First-principles data

At the r2SCAN level, a Cu_i center in C1 Ti1 [#225] (remark: not checked against measurements; it pushes an atom of C off its site) shows a Cu defect formation energy (reference: elemental bulk Cu) of 5.72 eV.

According to PBEsol on rescaled r2SCAN geometries, one F atom captured by the Si monovacancy in Mo3 Si1 [#223] (Si vacancy creation plus F insertion beside 5 Mo, chemical potentials set by F2 gas and pure silicon) (remark: not checked against measurements) has a dissolution energy neglecting zero-point vibrations of 2.85 eV and a zero-point-corrected dissolution energy (zero-point term from r²SCAN) of 2.87 eV.

At the optB86b-vdW on r2SCAN geometries level, a W_Ti center in Si3 Ti5 [#193] (most stable of the symmetry-inequivalent sites, chemical-potential limits from the pure elements or the onset of spontaneous vacancies, other compounds neglected) (remark: not checked against measurements) shows a defect formation energy of dissolved W, Ti-rich chemical potentials, bulk W reference of 0.54 eV and a defect formation energy of dissolved W, Si-rich chemical potentials, bulk W reference of -0.70 eV.

According to r2SCAN, strontium interstitial in amorphous SiO2 (+1 charge state, Fermi level at the middle of the gap, averaged over supercells using the most stable site in each) (remark: not checked against measurements; a learned potential made the glass; charge or spin leaves the guest in some cells) has a formation energy in the Sr-rich limit (bulk Sr reference) of -1.16 eV and a solution energy referenced to the isolated Sr atom of -2.99 eV.

According to r2SCAN on r2SCAN+rVV10 geometries, one CH4 molecule in borophosphosilicate glass with three B and two P to 14 Si (modelled as Si28B6P4O75) (at one cell's lowest site, centred 2.88 Å from the nearest atom of the undisturbed glass, closest contact H to O 2.61 Å) (remark: not checked against measurements; the glass is a bond-switching model) has a dissolution energy (referenced to the free gas, negative if favorable) of 0.05 eV.

At the r2SCAN on r2SCAN+rVV10 geometries level, one N2 molecule in amorphous SiO2 (at one cell's lowest site, centred 3.4 Å from the nearest atom of the undisturbed glass, closest contact N to O 3.27 Å) (remark: not checked against measurements; a learned potential made the glass) shows a dissolution energy (referenced to the free gas, negative if favorable) of -0.10 eV.

At the PBEsol on r2SCAN geometries level, a Fe_i center in Si2 Ti1 [#70] (remark: not checked against measurements) shows a Fe defect formation energy (reference: elemental bulk Fe) of 1.30 eV.

According to r2SCAN, an extra Mo atom in hydrogenated amorphous silicon, with 10% H (charge 0, mean over cells' lowest sites) (remark: not checked against measurements; a learned potential made the glass; the glass settled further in some cells) has a formation energy in the Mo-rich limit (bulk Mo reference) of 0.36 eV and a solution energy referenced to the isolated Mo atom of -5.25 eV.

At the RPBE on r2SCAN geometries level, a W_Ta center in Al1 C1 Ta2 [#194] (remark: not checked against measurements) shows a W impurity formation energy, referenced to bulk W and bulk Ta of 1.06 eV.

According to r2SCAN, one F atom captured by the O monovacancy in Ir1 O2 [#136] (F with 3 Ir and 1 O neighbors, incl. vacancy formation, μ_F from HF with H2 released, μ_O from pure O) (remark: not checked against measurements) has a dissolution energy neglecting zero-point vibrations of 2.86 eV and a zero-point-corrected energy of solution ΔE_sol of 2.82 eV.

At the r2SCAN on r2SCAN+rVV10 geometries level, one NH3 molecule in amorphous sp²-BN (lowest-energy site in one cell, centered 2.03 Å from the nearest atom of the pristine glass, shortest contact N–B 1.53 Å) (remark: not checked against measurements; the glass is a bond-switching model; bonds of the glass change; for the intact gas, which may also react with the glass) shows a dissolution energy (referenced to the free gas, negative if favorable) of -2.61 eV.

According to PBEsol on r2SCAN geometries, a Ta_i center in Si2 W1 [#139] (remark: not checked against measurements; may not be converged with the cell's size; it pushes an atom of W off its site) has a Ta defect formation energy (reference: elemental bulk Ta) of 8.02 eV.

At the PBEsol on rescaled r2SCAN geometries level, one B atom captured by the Al monovacancy in Al1 Ti1 [#123] (B coordinated by 8 Ti and 4 Al, vacancy formation energy included, B referenced to α-rhombohedral boron and removed Al to elemental Al) (remark: not checked against measurements; run without spin, though r2SCAN would give the crystal moments) shows a dissolution energy neglecting zero-point vibrations of 1.61 eV.

According to RPBE on r2SCAN geometries, a W_Si center in Co1 Si2 [#225] (chemical potentials bounded by the elemental phases or spontaneous vacancy formation, competing compounds not considered) (remark: not checked against measurements) has a defect formation energy of dissolved W, Co-rich chemical potentials, bulk W reference of 0.25 eV and a defect formation energy of dissolved W, Si-rich chemical potentials, bulk W reference of 0.87 eV.

According to DD-PBE0 on r2SCAN geometries, germanium interstitial in amorphous Si3N4 (+2 charge state, Fermi level at the middle of the gap, averaged over supercells using the most stable site in each) (remark: not checked against measurements; a learned potential made the glass; the guest binds to a flaw of the glass in some cells) has a solution energy referenced to the isolated Ge atom of -1.08 eV.

At the PBE0-D3(BJ) on r2SCAN+rVV10 geometries level, one triplet O2 molecule in 7 at.% F-doped silica glass (SiOF) modeled as Si36F8O68 (lowest-energy interstitial site of one cell, centre 3.15 Å from the nearest pristine host atom, shortest nonbonded contact O···O 3.05 Å) (remark: not checked against measurements; the glass is a bond-switching model; the search can miss sites where the gas takes an electron or reacts) shows a dissolution energy (referenced to the free gas, negative if favorable) of -0.21 eV.